Simulation summary

Ti3Fe4Zn (Im-3m, no. 229) by r2SCAN, from the Fermi surface -> mean plasma energy ħω_p 4.29 eV